Computed values

Task: estimate the LAK on r2SCAN geometries result for a Zn atom (bonded to 4 O; 2.47 Å from the defect) at interstitial H (charge -1; as a hydroxyl; nearest metals Ga at 2.4 Å, Zn at 2.5 Å, Ga at 2.5 Å, Zn at 2.7 Å and Zn at 2.8 Å) in amorphous InGaZnO4 generated with a cooling rate of 3 K/ps (remark: such values missed their lab check; a learned potential made the glass; it may ionize in a larger cell; metals trap two of the electrons, and in HSE06 such forms are almost never as stable as charge +1; includes a lasting rearrangement of the glass).
Answer: quadrupole coupling C_Q of ⁶⁷Zn 25.1 MHz